First-principles data

Mn2GeI6 (P-31m) by r2SCAN+rVV10 (remark: not the ground state) => lattice constant a 7.208 Å, lattice constant c 6.838 Å, density 5.094 g/cm³, mean distance to the nearest neighbour 2.914 Å, mean spacing of the layers 6.838 Å
RbAgHgSe2 (C2/m, #12), (010) face, slab thickness = 8.8 Å by r2SCAN => mean distance to the nearest neighbour 2.719 Å, distance between the film's outermost nuclei 8.529 Å, shortest distance between two atoms 2.453 Å
ZrNbTi6Si8 (P2/m, #10) by r2SCAN => lattice constant a 7.289 Å, lattice constant b 4.316 Å, lattice constant c 8.460 Å
tolbachite (CuCl2), nanosheet, 2 ML by rev-vdW-DF2 => density of states within about 0.2 eV of the Fermi level 0.397 states/eV per atom, spin polarisation near the Fermi level -21.22 %, largest spin moment on one atom 0.461 μB
Mg8Au3Sn2 (Cmmm, #65), (010) face, slab thickness = 6.8 Å by optB88-vdW => density of states within about 0.2 eV of the Fermi level 0.405 states/eV per atom
chalcopyrite AgInSe2, Mo-on-In substitution, on 1 of 8 sublattice sites by PBEsol+DMFT => largest lasting moment of a d shell in the paramagnet 1.410 μB, largest instantaneous moment of a d shell 2.049 μB
Pd2Te (I4/mmm), (001) surface, 12.3 Å film by PBEsol => calculated band gap 0.00 eV
MgHfFe4 (F-43m, #216) by optB86b-vdW => density of states within about 0.4 eV of the Fermi level 0.876 states/eV per atom, spin polarisation near the Fermi level 0.85 %, largest spin moment on one atom 1.552 μB
TiSn2PtS8 (P2/m, #10), neutral Pt self-interstitial, periodic cell with 24 atoms by MS-B86bl => density of states within about 0.4 eV of the Fermi level 0.084 states/eV per atom
Ga3SeS2, Cd substituting for Ga (site 4 of 6) in a sheet, 1 in 18 by HSE06 (remark: doubtful) => electron affinity 5.42 eV
CuInSTe (Cc, #9), (010) face, slab thickness = 12.4 Å by HSE03 => electron affinity 3.97 eV
CaInO2Cl (C2/m, #12), (100) face, slab thickness = 21.6 Å by HISS => calculated band gap 4.10 eV
Ru3Sn7 (Im-3m, #229), Ag-on-Sn substitution (7-fold site), on 1 of 28 sublattice sites by MACE-MPA-0+D3(BJ) (machine-learned potential) => substitution energy 1.39 eV
SrAg6Zn6 (C2/m, #12), neutral Zn-on-Ag antisite (site 2 of 3), 26-atom simulation cell, with respect to the elemental phases by PBEsol => formation energy -0.01 eV
BaAuSn (P-6m2, #187), (11-20) face, slab thickness = 9.8 Å by HSE06 (remark: doubtful) => work function 3.55 eV
Ga8Se3S5 (P3m1, #156), neutral vacancy on the S sublattice (site 2 of 5), periodic cell with 48 atoms by HSE06+D3 => calculated widest gap near the Fermi level 1.149 eV, calculated gap between filled and empty levels 1.149 eV
Ga2AlPAs2 (Imm2, #44), (010) face, slab thickness = 17.8 Å by MS2 => ionization potential 5.37 eV
Ni2SiO4 spinel, Cr-on-Si substitution, on 1 of 4 sublattice sites by r2SCAN+rVV10 => net spin moment of the cell 18 μB, largest spin moment on one atom 1.707 μB
Sc6Au5Ag, (010) slab, approximately 7 Å thick, {110} in cubic notation by HSE06 => calculated band gap 0.00 eV
LaPdGeP (P4/nmm, #129), (100) face, slab thickness = 8.3 Å by r2SCAN+SOC => density of states within about 0.2 eV of the Fermi level 0.424 states/eV per atom
Au6GeBi2 (P-3m1), (0001) surface, 17.4 Å film by r2SCAN => density of states within about 0.2 eV of the Fermi level 0.351 states/eV per atom
BaAg2Te2 (Pnma), (010) surface, 9.2 Å film by mBEEF (remark: doubtful: it includes the strain energy of another functional's geometry) => surface energy 0.33 J/m²
BaAlSnH (P3m1, #156), neutral vacancy on the Ba sublattice, periodic cell with 36 atoms by DD-r2SCANH (remark: doubtful) => net spin moment of the cell 2 μB
Ti3WSi8 (C222, #21), neutral vacancy on the Si sublattice (next to 5 Si, 3 Ti and 2 W), 24-atom simulation cell, with respect to the elemental phases by PBEsol => formation energy 2.37 eV
Mg2Ga5 (I4/mmm, #139), neutral vacancy on the Ga sublattice (8-fold site), periodic cell with 28 atoms by HSE06 => density of states within about 0.4 eV of the Fermi level 0.264 states/eV per atom
YPd3Au4 (Immm, #71), (010) face, slab thickness = 10.3 Å by PBEsol => surface energy 1.44 J/m²
Sc2FeAg (P4/mmm, #123), (110) face, slab thickness = 4.4 Å by PBEsol (remark: doubtful) => work function 3.09 eV
GaAl5As5Sb (P3m1), P substituting for Sb, 1 in 4 by HSE06 => calculated widest gap near the Fermi level 1.365 eV, calculated gap between filled and empty levels 1.365 eV
Ga2Ge2O7 (C2/m), (010) surface, 12.8 Å film by r2SCAN => electron affinity 4.91 eV
Al5PAs4 (Imm2, #44) by PBEsol => transverse speed of sound in a polycrystal 3.432 km/s, elastic Debye temperature 403.4 K
Ta2NbMoB4 (Amm2, #38), neutral vacancy on the B sublattice (site 1 of 3), periodic cell with 24 atoms by BEEF-vdW => reflectance at 589 nm 56.27 %, refractive index at 589 nm 3.439, extinction coefficient at 589 nm 3.429, refractive index at 193 nm 1.886, extinction coefficient at 193 nm 2.382
Ba8Sr6Ir (R-3, #148), (11-20) face, slab thickness = 11.4 Å by PBEsol => work function 2.46 eV